crystal & space group & case & method & lowest optical phonon at the zone centre (negative if imaginary) [cm⁻¹] \\
\hline
WMoSe4 & Cm & - & PET-OMAD-S+D3(BJ) (machine-learned potential) & 106.5 \\
D022 ZrAl$_3$ & - & - & HISS & 136.2 \\
Ta4CoSi & I422 & -1.6% uniaxial strain along [110] & DFT (PBEsol) & 89.77 \\
BaLaS$_2$F & P4/nmm & -0.5% biaxial strain in the (100) plane & hybrid DFT (HSE06) & 11.92 \\
CdZn$_3$Hg$_2$S$_5$Se & Cm & on the lattice of MgZn3Hg2S5Se & DFT (PBEsol) & 13.76 \\
TiRuCoGa & F-43m & - & DFT (PBEsol) & 228.2 \\
ordered Sn$_{0.375}$Si$_{0.625}$ & I$\bar{4}$2m & - & SevenNet-0 (machine-learned potential) & 85.84 \\
Ga$_2$Al$_2$N$_3$P & Cmm2 & +0.5% biaxial strain in the (001) plane & PET-MAD-S 1.6 (machine-learned potential) & 158.3 \\